Calculated properties

HfO2(001) (monoclinic, hydroxylated, bridging OH at 7.6 nm⁻²), surface Hf atom (bonded to 6 O, and to N of the adsorbate; 1.1 Å below the adsorbate-free surface's top heavy atom) beside intact adsorbed NH3, coverage 0.95 per nm² by HSE06 ΔSCF on r²SCAN+rVV10 geometries (remark: its lab check passed, but had no case like this; less sure for a transition metal in a compound) -> core-level Hf 4f7/2 binding-energy shift (relative to the substrate's own line) -0.02 eV